Simulation summary

| compound | space group | method | mean interatomic distance between palladium and its 11 nearest neighbouring atoms [Å] |
|---|---|---|---|
| CaCu<sub>3</sub>PdZn<sub>2</sub> | Fmm2, No. 42 | r2SCAN | 2.748 |